First-principles data

HSE predicts that a near-interfacial C_i defect in the SiO2-on-4H-SiC(1-100) structure (0.9 Å into the 4H-SiC from interface 1, bonded to 3 C at charge +2, bonded to 3 C + 1 Si at charge -4) (remark: one site in one model; the defect moves or rebonds away from this site; this method missed its lab check) has an isotropic C-13 hyperfine coupling of the atom with the largest spin density, charge state -1 of 64.5 MHz.